DFT results

crystal	symmetry	case	functional	remark	activation energy of diffusion at a fixed vacancy concentration [eV]
RuAl	Pm-3m	Li migration by the vacancy mechanism, on Ru's site, paired with a vacancy of Ru	r²SCAN	this method missed its lab check; an upper bound	2.00